DFT results

Calculations on Zr3HfC2N2 (Pmm2) (2/2 SL) with BLYP yield a density of states N(E) averaged over approximately EF ± 0.4 eV of 0.208 states/eV per atom.
Calculations on InGaNAs (Pc) (2 + 2 superlattice) with GGA-PBEsol yield an E_f of 0.01 eV per atom.
Calculations on a two-dimensional structure of BiSbSeTe2 (2L, θ = 180°, Te atop Sb) with HSE yield a computed min. direct gap of 0.820 eV.
Calculations on a two-dimensional structure of Hf2N2IBr with PBE+D3(BJ) (remark: doubtful) yield a valence band maximum below the vacuum level of 5.30 eV.
With LDA, we obtain for a two-dimensional structure of PtSeTe (2L, θ = 180°, Te atop Te) an interlayer binding energy of the bilayer of 0.343 J/m².
Calculations on ordered Sn0.125Ge0.125Si0.75 (P3m1) (1/1 SL) with GGA-PBEsol yield an average volume per atom of 21.9 A^3/atom.
Calculations on InAl2As2P (P3m1) with PET-OMat-S (machine-learned potential) yield an average volume per atom of 24.5 A^3/atom.
Calculations on a two-dimensional structure of VS2 (2L, θ = 180°, S atop V) with LDA (remark: doubtful) yield an interlayer binding energy of the bilayer of 0.301 J/m².
Calculations on Zn2Cd4Se3S3 (Pm) (1/1 SL) with GGA-PBEsol yield an average distance from S to its 4 nearest neighbors of 2.476 Å and an average distance from Se to its 4 nearest neighbors of 2.561 Å.
With GGA-PBEsol, we obtain for GaAlSc2N4 (Cm) (1/1 SL) a me* of 0.38 m_e.
Calculations on GaPd2LaSb (P4/nmm) (1/1 SL) with optB88-vdW yield a density of states N(E) averaged over approximately EF ± 0.4 eV of 0.477 states/eV per atom.
With LDA, we obtain for a two-dimensional structure of HfSSe an E_f of -1.47 eV per atom.
Calculations on Zn4TeSeS2 (P-4m2) (2/2 SL) with GGA-PBE yield a ρ of 4.761 g/cm³, a mean nearest-neighbour distance of 2.436 Å, a unit cell dimension a of 4.041 Å, a length of lattice vector c of 22.73 Å, an average distance from Se to its 4 nearest neighbors of 2.478 Å and an average distance from Te to its 4 nearest neighbors of 2.615 Å.
With PBE+D3(BJ), we obtain for a sheet of SnS2 (two layers, turned 180°, S over S) a valence band maximum below the vacuum level of 6.73 eV.
With GGA-PBEsol, we obtain for YLaGd2O6 (P3m1) (2/2 SL) an E_f of -3.56 eV per atom.
With GGA-PBEsol, we obtain for H2Cd2O2BrCl (P3m1) (1/1 SL) a bulk modulus K of 41 GPa.